{"formula": "niobium", "case": "vacancy-assisted diffusion of substitutional Ta on Nb sites, path: the lowest for long-range travel", "xc": "PBEsol", "remark": "this method makes the host too soft in shear; an unconfirmed saddle; this method missed its lab check", "strain derivative of the migration barrier for biaxial strain in the (110) plane (tensile positive), minimum over orientations [meV/%]": -75, "rate of change of the diffusion barrier with equibiaxial tensile strain in the (110) plane, highest value over orientations [meV/%]": 78, "dE_m/dε (uniaxial stress ∥ [100], tensile ε > 0) [meV/%]": 1}